Calculated properties

Within r2SCAN+U, TbMnWO6 (P21) (remark: 4f moments left out) is found to have a maximum local moment m<sub>max</sub> of 3.28 μ_B, a volume magnetization μ<sub>0M</sub> of 0.00 T and a ferromagnetic stabilization energy relative to the lowest competing magnetic order of -4.2 meV per magnetic atom. Within r2SCAN, Sr2MnGe2O6N (P-421m) is found to have a total magnetic moment per atom of 0.00 μB/atom.